Formula	Space group	System	Theory	Remark	IP [eV]	experiment
trigonal KNaPH	P3m1, trigonal	(11$\bar{2}$0)-oriented surface, 12.4 Å film	DFT-LDA	-	2.90	-
monoclinic CaH$_{2}$PbO$_{2}$Br$_{2}$	Cm, monoclinic	(010)-oriented surface, 5.8 Å film	DFT-LDA	-	6.71	-
orthorhombic CdHg$_{4}$SeTe$_{4}$	Imm2, orthorhombic	(010)-oriented surface, 4.6 Å film	r²SCAN	-	5.30	-
γ-CuI	-	(110)-oriented surface, 12.6 Å film	r²SCAN	-	4.81	CuI (F-43m): ionisation energy 6 eV (photoemission threshold)
orthorhombic HfSi$_{2}$C$_{3}$	Imm2, orthorhombic	(100)-oriented surface, 6.4 Å film	r²SCAN	-	4.48	-
K2OsO2Cl4	I4/mmm	(101) surface, 16.3 Å film	r²SCAN	-	6.34	-
monoclinic MgHgZnTe$_{3}$	Cm, monoclinic	(010)-oriented surface, 8.9 Å film	BEEF-vdW	-	5.55	-
orthorhombic SnS	P2$_{1}$2$_{1}$2$_{1}$, orthorhombic	(001)-oriented surface, 8.3 Å film	r²SCAN	doubtful: the cells may differ in a second way, such as a distortion that only some of them made, so their differences needn't come from the stated change	5.13	SnS (Pnma): ionisation energy 4.71 eV (single crystal, 300 K, XPS)
tetragonal YNbO$_{4}$	I4$_{1}$/a, tetragonal	(001)-oriented surface, 5.4 Å film	r²SCAN	-	7.56	-
monoclinic Hg$_{2}$As$_{3}$Br	C2/c, monoclinic	(100)-oriented surface, 8.0 Å film	DFT-LDA	-	5.51	-
CdHgS$_{2}$	-	(100)-oriented slab, about 10 Å thick ({110} on the underlying cubic axes), with Te for the outermost S	GGA-PBEsol	-	4.77	-
rhombohedral BaSrNCl	R3m, rhombohedral	(11$\bar{2}$0)-oriented surface, 7.9 Å film	HSE	-	2.71	-